DFT results

| Crystal | Space group | Functional | D(EF) [states/eV per atom] | Average vF [10⁵ m/s] |
|---|---|---|---|---|
| rock-salt TiN | Fm-3m | r2SCAN+rVV10 | 0.405 | 7.403 |